Computed values

| crystal | symmetry | case | theory | remark | result |
|---|---|---|---|---|---|
| a-SiO$_{2}$ surface with OH coverage of 4.1 nm⁻² | - | etch step (*O)Si(OH)3 + H2O(g) → *OH + Si(OH)4(g) (H2O breaking the last Si-O back bond; once the site has reacted with 2 H2O), scission of the 1.63 Å bond at the Si with starting Si-O bonds of 1.62, 1.63, 1.63 and 1.63 Å, in-plane cell area 1.45 nm² | r²SCAN+rVV10 | one patch of a glass that a learned potential made; one site of one small amorphous model; the surface is metastable, as it has a lower form | new O-H bond length in the product 0.97 angstrom |
| amorphous Ga-Zn oxide (Ga:Zn = 1:5) | - | O atom (bonded to 4 Zn; 2.81 Å from the defect) at an O vacancy holding one H (charge +1; as H on metal; the missing O was bonded to 4 Zn; nearest metals Zn at 1.7 Å, Zn at 2.1 Å, Zn at 2.7 Å, Zn at 2.7 Å and Ga at 3.2 Å) | DFT (r2SCAN) | not checked against measurements; a learned potential made the glass; without the cell's charged background, about 0.2 eV higher per unit of positive charge; with the core hole its sign may differ | ΔE$_{B}$(O 1s, initial state) with respect to the pristine-film O average 0.04 eV; ΔE$_{B}$(O 1s, initial state) with respect to the same site in the defect-free cell 0.08 eV |
| H-covered Si(001)-2×1 | - | reaction H* + H* → H2(g) (recombinative desorption) at the two atoms of one dimer (Si-H and Ge-H), 2.36 nm² cell | transition-state theory on r²SCAN+rVV10 | this method missed its lab check on barriers; a higher saddle may lie on the way; other bonds change too; the surface rearranged as it relaxed | log10 of the rate coefficient for crossing the barrier, in s⁻¹, at 400 °C -3.2; log10 of the rate coefficient for crossing the barrier, in s⁻¹, at 600 °C 0.7; log10 of the rate coefficient for crossing the barrier, in s⁻¹, at 800 °C 3.1; log10 of the rate coefficient for crossing the barrier, in s⁻¹, at 1000 °C 4.7 |
| amorphous mixed oxide of indium, gallium and zinc in the atomic proportions 3:1:1 | - | In atom (bonded to 6 O; 3.26 Å from the defect) at interstitial H (charge -1; as H on metal; nearest metals Ga at 1.7 Å, In at 1.8 Å, Zn at 2.7 Å, In at 3.2 Å and In at 3.3 Å) | LAK on r²SCAN geometries | such values missed their lab check, which had only other elements; a learned potential made the glass; usually not the lowest form at this charge | ¹¹⁵In quadrupolar coupling constant C_Q 195 MHz |
| AlN in the flat-layer P6_3/mmc-type hexagonal structure (planarity imposed), 50% of cation sites occupied by Y | - | stress-free, Al$_{24}$Y$_{24}$N$_{48}$ SQS supercell, one configuration | r²SCAN+rVV10 | - | mean Al charge state from Bader partitioning, positive for electron loss 2.47 e; mean Y charge state from Bader partitioning, positive for electron loss 1.97 e; mean N charge state from Bader partitioning, positive for electron loss -2.22 e |
| the gas-phase dissociative electron attachment e⁻ + Ti(allyl)Cl3 → TiCl3⁻ + allyl | - | - | ωB97M-V//ωB97X-D3(BJ) | not checked against measurements | thermodynamic threshold (T = 0 K) -0.54 eV |
| gas-phase reaction SnMe3(SiH3) → SnMe3 + SiH3 | - | - | CCSD(T)//PBE0-D3(BJ) | - | bond dissociation energy at 298 K (as an enthalpy) 280.7 kJ mol⁻¹ |
| wurtzite GaN | P63mc | Cu on Ga's site, charge -1, spin 1/2, about Cs symmetry, nucleus: N with 3 Ga at 1.90 to 1.92 Å and 1 Cu at 2.04 Å, 2.04 Å from the atom with the most spin, mean of 2 alike | hybrid DFT (HSE06) | - | ¹⁴N A-tensor eigenvalue of smallest magnitude 1.82 MHz; intermediate-magnitude principal value of the ¹⁴N hyperfine tensor 2.22 MHz; largest-magnitude principal component of the nitrogen-14 hyperfine interaction 8.12 MHz; core spin-polarisation contribution to the ¹⁴N Fermi contact term -1.69 MHz |
| 4H-silicon carbide | - | calcium dopant on a silicon site, 4H, Si(k) site, charge state +1, 3 unpaired electrons | DFT (r2SCAN) | - | on-site force constant of Ca along the softest direction 9.5 eV/Å²; on-site IFC of Ca (intermediate axis) 13.0 eV/Å²; on-site IFC of Ca (stiffest axis) 13.2 eV/Å² |
| amorphous indium gallium oxide with an atomic In:Ga ratio of 1:1 | - | O atom (bonded to 4 In; 2.88 Å from the defect) at an O vacancy holding one H (charge +1; as H on metal; the missing O was bonded to 3 In and 1 Ga; nearest metals Ga at 1.8 Å, In at 2.3 Å, In at 2.4 Å, Ga at 3.2 Å and In at 3.3 Å) | LAK on r²SCAN geometries | such values missed their lab check; a learned potential made the glass | ¹⁷O QCC (C_Q) 2.74 MHz |
| HfO$_{2}$(001) (monoclinic, clean surface) | - | surface O atom (bonded to 2 Hf, and to B of the adsorbate; 0.1 Å below the adsorbate-free surface's top heavy atom; one of 2 alike) beside reacted BCl3 (split into BCl2 (on Hf and O) and Cl (on Hf)), areal coverage of 0.95 per square nanometer | PBEsol ΔSCF on r²SCAN+rVV10 geometries | its lab check passed, but had no case like this; the surface is metastable, as it has a lower form; other products may be lower | O 1s XPS binding energy referred to the vacuum level of the surface before adsorption and calibrated to a single measured peak 536.82 eV; O 1s chemical shift referenced to the substrate's own O 1s line 0.64 eV |
| one Cu adatom on Cu(100) with substitutional Sn at x = 0.25 in the first atomic layer | - | - | RPBE | not checked against measurements; the adatom is partly embedded, or the surface buckles under it; the added element's arrangement is assumed | activation energy for adatom hopping along the easiest direction 0.421 eV |
| gas-phase reaction AlEt3(OMe2) → AlEt3 + Me2O | - | - | a collision-limit estimate on r²SCAN-D4//PBE0-D3(BJ) | not checked against measurements | maximum possible log10 k∞ at 200 °C, k∞ in s⁻¹ 8.9; maximum possible log10 k∞ at 300 °C, k∞ in s⁻¹ 10.5; maximum possible log10 k∞ at 400 °C, k∞ in s⁻¹ 11.6 |
| gas-phase ion-pair formation e⁻ + TaCl3(OMe) → TaCl3⁻ + OCH3⁺ (rearranged) + e⁻ | - | - | r²SCAN-D4//ωB97X-D3(BJ) | not checked against measurements; a ground state's spin is unsure | thermodynamic threshold (T = 0 K) 10.58 eV |
| (Li, Si)-codoped w-GaN with Li on 12.5% and Si on 25% of cation sites | - | stress-free, Ga$_{30}$Si$_{12}$Li$_{6}$N$_{48}$ SQS supercell, one configuration | DFT (PBEsol) | the same calculation in HSE06 missed its lab check | calculated VBM–CBM gap (counting any defect levels) 1.34 eV |
| clean (0001) surface of ruthenium | - | inhibitor layer of aniline (bound by aniline → C6H6N* + ½ H2), surface cell area 1.57 nm² | r²SCAN+rVV10 | this method missed its lab check on layers' densities and losses | saturation coverage, until sites run out or further molecules gain over 2.0 eV less than the first 1.9 molecules per nm² |
| SiH2F2 adsorbed on Si-terminated ZrSi2(021) (axes c < a < b) | - | - | RPBE//rev-vdW-DF2 | the same calculation in rev-vdW-DF2 missed its lab check | binding energy to the surface (negative if bound) 0.16 eV; formation energy (gas-phase references: HF, SiH$_{4}$, H$_{2}$) -2.06 eV |
| the gas-phase dissociative ionization e⁻ + PdI → Pd⁺ + I + 2 e⁻ | - | - | ωB97M-V//ωB97X-D3(BJ) | not checked against measurements; includes a large, rough spin-orbit shift | thermodynamic threshold (T = 0 K) 10.17 eV |
| clean (111) surface of rhodium | - | MoCl5 adsorbed, supercell area 0.99 nm², p$_{gas}$ = 10 Pa | transition-state theory on r²SCAN+rVV10 | r2SCAN+rVV10's magnetism here may be an artefact | log10(θ) at adsorption-desorption equilibrium for the intact molecule, 250 °C, reactions ignored 0.0 |
| amorphous InGaZnO$_{4}$ with a low mass density of 5.24 g cm⁻³ | - | O atom (bonded to 1 In and 2 Ga at 1.82 to 2.15 Å), pristine, quenched model 6 | r²SCAN with semicore states | such values missed their lab check; a learned potential made the glass | ¹⁷O QCC (C_Q) 5.54 MHz |
| pristine (001) facet of C54-type TiSi$_{2}$ | - | O atom (bonded to C, and to Si and Ti of the surface) of intact adsorbed CoCp(CO)2, areal coverage of 0.64 per square nanometer | r²SCAN ΔSCF on r²SCAN+rVV10 geometries | not checked against measurements; the thin slab distorts; the surface is metastable, as it has a lower form; at best metastable, as a reacted form is lower; a bond of the surface opens | core-level O 1s binding-energy shift (relative to O bonded to C in gaseous CoCp(CO)2, after adding the adsorbate-free surface's work function) -3.59 eV; initial-state part of the O 1s shift (relative to O bonded to C in gaseous CoCp(CO)2, after adding the adsorbate-free surface's work function) -0.62 eV; final-state (screening) part of the O 1s shift (relative to O bonded to C in gaseous CoCp(CO)2, after adding the adsorbate-free surface's work function) -2.97 eV |
| CaAg$_{2}$Ge$_{2}$ | I4/mmm, No. 139 | geometry optimized at the r²SCAN level | DFT (PBEsol) | - | (ρ₀λ)_a, constant mean free path 18.6 ×10⁻¹⁶ Ω m²; (ρ₀λ)_c, constant mean free path 11.3 ×10⁻¹⁶ Ω m²; ρ×λ figure of merit (constant mean free path, from the isotropic average of the conductivity tensor) 15.3 ×10⁻¹⁶ Ω m² |
| amorphous indium zinc oxide with an atomic In:Zn ratio of 1:1 | - | O atom (bonded to 1 In and 2 Zn; 3.21 Å from the defect) at an O vacancy (charge 0; the missing O was bonded to 2 In and 1 Zn; nearest metals In at 1.7 Å, Zn at 2.0 Å, In at 2.2 Å, In at 3.1 Å and Zn at 3.8 Å) | LAK on r²SCAN geometries | such values missed their lab check; a learned potential made the glass | ¹⁷O QCC (C_Q) 3.94 MHz |
| clean Si(001)-(2×1) with one subsurface Ga atom just below the reaction site | - | reaction Si2H6(g) → Si2H5* + H* (dissociative adsorption) at the two atoms of one dimer (bare Si and bare Si), 2.36 nm² supercell | RPBE//r²SCAN+rVV10 | r2SCAN+rVV10 missed its lab check on barriers | energy barrier measured from the adsorbed state 0.16 eV; energy of the transition state above the separated reactants 0.29 eV; reverse activation energy 1.85 eV; overall energy barrier (largest rise from any state to a later one) 0.29 eV |
| polar orthorhombic (Pca21) ZrO2 with Si on 6.25% of the cation sites | - | (111) film at +1% biaxial strain, one quasi-random Zr30Si2O64 cell, uniform polarization reversal with the polar and spacer layers swapping roles | DFT (LDA) | not checked against measurements; the polar phase is strongly distorted | ferroelectric switching barrier 13.8 meV per formula unit; ΔE(reversed − initial), same dopant site occupancy 0.0 meV per formula unit; switched charge density along c divided by two (P$_{s}$) 42.0 μC cm⁻² |
| F on O's site in amorphous In-Ga-Zn oxide (In:Ga:Zn = 2:1:3) | - | mean over sites | HISS | a learned potential made the glass; not checked against measurements; the sites that gave a value needn't be typical | reaction energy for filling the oxygen vacancy with ½F$_{2}$ (charge state +2 → +1, Fermi level at the CBM, negative if favorable) -5.04 eV |
| gaseous Ge(dmae)2 | - | dmae: 2-dimethylaminoethoxo | ωB97M-V//PBE0-D3(BJ) | - | multiplicity (2S + 1) of the ground state 1 |
| substitutional As at the Ru site 2.1 Å below the Al/Ru-terminated RuAl(110) surface | - | - | r²SCAN+rVV10 on rescaled rev-vdW-DF2 geometries | the same calculation in rev-vdW-DF2 missed its lab check on pure metals; the slab may have a lower magnetic state | reaction energy of As-for-Ru substitution by AsH$_{3}$ gas, with 3/2 H$_{2}$(g) and solid Ru as by-products 0.22 eV; E$_{segr}$ from a like site at 4.2 Å depth to this site (negative if exothermic) -0.44 eV |
| centrosymmetric orthorhombic (Pbcn) HfO$_{2}$ with Ce dopants on 6.25% of the metal sites | - | +2% biaxial strain relative to the polar phase's (111) plane, lowest-energy orientation for this phase, one Hf$_{30}$Ce$_{2}$O$_{64}$ SQS cell | r²SCAN+rVV10 | - | mean Ce charge state from Bader partitioning, positive for electron loss 2.43 e; mean Hf charge state from Bader partitioning, positive for electron loss 2.74 e; mean O charge state from Bader partitioning, positive for electron loss -1.36 e |
| gaseous TiMeF2 | - | name: difluoro(methyl)titanium | ωB97M-V without VV10//ωB97X-D3(BJ) | not checked against measurements | average static electronic dipole polarizability 7.22 Å³ |
| N on an outer site of S in free-standing monolayer TiS3 | - | - | hybrid DFT (HSE06) | a lower bound, as the guest's own compounds aren't counted; not checked against measurements | E$_{f}$ (q = 0, Ti-rich, μ_N from N$_{2}$ gas) 0.48 eV; E$_{f}$ (q = 0, S-rich, μ_N from N$_{2}$ gas) 1.98 eV |
| Al3Ta | I4/mmm | (213) surface, outer planes as cut: Al/Al/Ta/Al at depths of 0.0/0.4/0.7/1.1 Å, axes: 3.8 × 3.8 × 8.6 Å | rev-vdW-DF2 | not checked against measurements | E$_{surf}$ (at mid-range chemical potentials) 1.91 J/m^2; E$_{surf}$ (Al-poor limit) 1.95 J/m^2; E$_{surf}$ (Al-rich limit) 1.88 J/m^2 |